* P42/mnm RuO2(100) on P21/c As2Se3(010): r²SCAN+rVV10 with HSE06 band edges (remark: this method failed a lab check: a barrier's change between two metals on one substrate) n-type barrier height 1.52 eV, p-type barrier height 0.44 eV